Computed values

Calculations on Sc2FeIr2CoAl2 (space group P-4m2) with GGA-PBEsol yield a density of states within about 0.2 eV of the Fermi energy of 0.775 states/eV per atom, a spin polarization near the Fermi level of -56.03 % and a maximum local spin moment of 0.634 Bohr magnetons.
With GGA-PBEsol, we obtain for Fe2Li6CuAg (space group Cm) a ΔHf of 0.1 eV atom⁻¹.